- amorphous In-Ga-Zn oxide (In:Ga:Zn = 1:4:1), In atom (with a share of the trapped electrons; neighbours O at 2.07, 2.10, 2.11 and 2.21 Å; nearest metal Ga at 2.61 Å; 4.79 Å from the defect) at interstitial H (charge -1; as a hydroxyl; nearest metals Ga at 2.5 Å, Ga at 2.6 Å, In at 2.8 Å, Ga at 2.8 Å and Ga at 3.6 Å): r²SCAN (remark: such values missed their lab check, which had only other elements; a learned potential made the glass; metals trap two of the electrons, and in HSE06 such forms are almost never as stable as charge +1) nuclear quadrupole interaction constant C_Q(¹¹⁵In) 257 MHz, quadrupolar asymmetry 0.53
- a-In-Zn-O (cation ratio In:Zn = 5:1), In atom (bonded to 6 O; 3.32 Å from the defect) at interstitial H (charge -1; as H on metal; nearest metals Zn at 1.7 Å, In at 2.0 Å, Zn at 2.5 Å, Zn at 3.2 Å and In at 3.3 Å): r²SCAN (remark: such values missed their lab check, which had only other elements; a learned potential made the glass; usually not the lowest form at this charge) nuclear quadrupole interaction constant C_Q(¹¹⁵In) 123 MHz, quadrupolar asymmetry 0.86
- amorphous multicomponent oxide with In, Ga and Zn cations in a mole ratio of 10:1:1, In atom (bonded to 4 O; to 5 O without the defect; 2.50 Å from the defect) at an O vacancy (charge 0; the missing O was bonded to 4 In; nearest metals In at 1.4 Å, In at 2.1 Å, In at 2.2 Å, In at 2.5 Å and In at 3.8 Å): r²SCAN (remark: such values missed their lab check, which had only other elements; a learned potential made the glass; it may ionize in a larger cell) nuclear quadrupole interaction constant C_Q(¹¹⁵In) 123 MHz, quadrupolar asymmetry 0.34
- amorphous In$_2$O$_3$, In atom (with a share of the trapped electrons; neighbours O at 2.04, 2.07, 2.09 and 2.12 Å; nearest metal In at 3.14 Å; 5.09 Å from the defect) at interstitial H (charge -1; as a hydroxyl; nearest metals In at 2.5 Å, In at 2.7 Å, In at 2.9 Å, In at 2.9 Å and In at 3.1 Å): r²SCAN (remark: such values missed their lab check, which had only other elements; a learned potential made the glass; the structure isn't a minimum in HSE06; it may ionize in a larger cell; metals trap two of the electrons, and in HSE06 such forms are almost never as stable as charge +1; the sign means little, as η is near 1) nuclear quadrupole interaction constant C_Q(¹¹⁵In) -138 MHz, quadrupolar asymmetry 0.91